Calculated properties

NpCs2Br6 (Fm-3m) was studied in sX-LDA, where its theoretical electronic band gap equals 2.3 eV.

Within PET-MAD-S 1.6 (machine-learned potential), AlGaIn4Sb6 (Cm) is found to have an elastic-constant Debye temperature TD of 214.6 K.

Within LDA, Zn6S5Te (C2) is found to have an electron effective mass of 0.14 m0.

Within GGA-PBEsol, LiNbRuPb (F-43m) (remark: doubtful) is found to have a static εr of 49.

CuCa2F8 (C2/m) ((010) in-plane biaxial strain of +3%, no out-of-plane cell relaxation) was studied in r²SCAN, where its average nearest-neighbor distance equals 1.993 Å and its distance from Ca to its farthest first-shell neighbor equals 2.544 Å.

Within HSE, AsAuF6 (Fm-3m) is found to have a theoretical electronic band gap of 2.2 eV.

Within r²SCAN, ordered Hf0.75Zr0.25O2 (Pmmm) is found to have a ΔHf of -3.8 eV/atom.

Zn7CuO8 (P4/mmm) (-2% biaxial strain in the (110) plane) was studied in GGA-PBEsol, where its density of states within about 0.4 eV of the Fermi energy equals 0.129 states/eV per atom, its spin polarization around the Fermi energy equals -10.57 %, its maximum local spin moment equals 0.294 μ_B, its energy difference ΔE with respect to the unstrained lattice equals 6.922 meV per atom and its average in-plane stress (tensile positive) equals -5.814 GPa.

Within PET-OMat-S (machine-learned potential), GaIn3BSb5 (R3m) is found to have a single-crystal elastic constant C44 of 19.36 GPa, a νH of 0.305, an empirical Vickers hardness estimate of 2.907 GPa, a polycrystalline longitudinal sound velocity of 3.545 km/s, a speed of sound (shear waves, polycrystal) of 1.878 km/s and an elastic-constant Debye temperature TD of 198.0 K.

Ni3SrO4 (P4/mmm) was studied in PBEsol+DMFT, where its largest long-lived d-shell local moment in the paramagnetic state equals 1.835 μ_B and its largest instantaneous d-electron local moment equals 1.896 μ_B.

Within PET-OMat-S (machine-learned potential), ordered CuSn0.5Si0.5P2 (I-4) is found to have a ΔHf of -0.1 eV/atom.

A sheet of Si5P (lattice fixed to that of As5P) was studied in HSE, where its theoretical electronic band gap equals 0.0 eV.

C3H9Br2IS (C2/c) was studied in HSE (remark: without LO-TO splitting), where its highest optical phonon frequency at Γ equals 3179 cm^-1.

Ti5IrGa2 (I4/mmm) was studied in vdW-DF-C09, where its density of states within about 0.2 eV of the Fermi energy equals 0.660 states/eV per atom.

Within PET-MAD-S 1.6 (machine-learned potential), HfVCN (R3m) is found to have a cell volume per atom of 10 Å3/atom.

Within SCAN, Sn4AuPt3Sr2 (P-4m2) (remark: doubtful: it includes the strain energy of another functional's geometry) is found to have a ΔHf of -0.9 eV/atom.

ReNb8 (I4/mmm) was studied in MACE-MPA-0 (machine-learned potential), where its K0 equals 201 GPa.

HfZrTi2Ni2Ru2 (P-4m2) was studied in r²SCAN, where its lowest q = 0 optical phonon frequency ν_opt (minus sign if imaginary) equals 68.41 cm^-1.

KAg2TlSe2 (P-3m1) was studied in TPSSh, where its theoretical minimum vertical band gap equals 0.731 eV.

NiSr2O2Cl2 (I4/mmm) (magnetic ordering: ferromagnetic) was studied in LDA, where its theoretical electronic band gap equals 0.0 eV.

Al6Ag2NiRu (Amm2) was studied in BEEF-vdW, where its density of states within about 0.2 eV of the Fermi energy equals 0.339 states/eV per atom.

Within r²SCAN, SnAg5 (R32) is found to have a density of states within about 0.2 eV of the Fermi energy of 0.272 states/eV per atom.

BiSc2LiO6 (R3) ((0001) biaxial strain, ε = -1.5%) was studied in BEEF-vdW, where its cell volume per atom equals 12 Å3/atom.

Within optB86b-vdW, Cr3WTa4N4 (Amm2) (remark: doubtful: it includes the strain energy of another functional's geometry) is found to have a ΔHf of -0.9 eV/atom.

HfGeSe (P4/nmm) was studied in WC (remark: doubtful: it includes the strain energy of another functional's geometry), where its ΔHf equals -1.0 eV/atom.

Within GGA-PBEsol, Zn3Cu2PdSc2Hf (Amm2) ((001) biaxial strain, ε = +1.5%) is found to have a density of states within about 0.2 eV of the Fermi energy of 0.764 states/eV per atom, an energy difference ΔE with respect to the unstrained lattice of 3.483 meV per atom and an average in-plane stress (tensile positive) of 2.188 GPa.

Within PBEsol+DMFT, RuZrSi (P4/nmm) is found to have a theoretical electronic band gap of 0.0 eV. Experimentally, RuZrSi (Fe2P type, P-62m) has a band gap of 0 eV (a metal, no gap).

MoN (P63/mmc) (-1.5% biaxial strain in the (11-20) plane) was studied in TM, where its density of states within about 0.2 eV of the Fermi energy equals 0.366 states/eV per atom.

Cd2MgCl6 (C2/m) was studied in vdW-DF2, where its theoretical electronic band gap equals 3.8 eV.

C10H24P2O4 (C2/m) was studied in r²SCAN+D3(BJ), where its theoretical minimum vertical band gap equals 3.732 eV.

Within RPA@PBEsol, Fe6BP2 (P-62m) (spin polarization neglected) (remark: doubtful: it includes the strain energy of another functional's geometry) is found to have an E − EFM (reference started ferromagnetic) of 250.8 meV per Fe atom.

Within r²SCAN, AlB2-type CrB2 (P6/mmm) (+2% biaxial strain in the (0001) plane) is found to have a net spin moment of 0.7 Bohr magnetons per atom.